Simulation summary

* Ta5Mo in No. 65: r²SCAN density of states within about 0.2 eV of the Fermi level 1.067 states/eV per atom, Drude plasma energy (mean over directions) 6.759 eV, resistivity times mean free path, ρλ (mean over directions) 6.186 10⁻¹⁶ Ω m²
* ScTiZn in No. 129: r2SCAN+SOC density of states within about 0.2 eV of the Fermi level 0.714 states/eV per atom
* hexagonal close-packed aluminum, uniaxial strain ε = +0.8% along [0001]: GW (G₀W₀@PBEsol) (remark: doubtful: the k-mesh, or the interpolation on it, may be too coarse) density of states within about 0.2 eV of the Fermi level 0.414 states/eV per atom
* IrAl5 in No. 47, +0.8% (010) biaxial strain: r²SCAN density of states within about 0.2 eV of the Fermi level 0.340 states/eV per atom, energy relative to the unstrained cell 1.302 meV/atom, mean in-plane stress, positive in tension 1.701 GPa
* RhZr in Pm-3m: PBEsol density of states within about 0.2 eV of the Fermi level 0.928 states/eV per atom, mean Fermi velocity 5.622 10⁵ m/s
* Ca2AuAl7 in P4mm: HSE06 density of states within about 0.2 eV of the Fermi level 0.185 states/eV per atom
* TaTiNb4Si4 in No. 83, +0.5% (001) biaxial strain: PBEsol density of states within about 0.2 eV of the Fermi level 0.562 states/eV per atom, energy relative to the unstrained cell 0.899 meV/atom, mean in-plane stress, positive in tension 1.858 GPa
* TiCo5 in No. 65: PBEsol+SOC density of states within about 0.2 eV of the Fermi level 1.003 states/eV per atom, largest spin moment on one atom 1.374 μB, largest orbital moment on one atom, in size 0.064 μB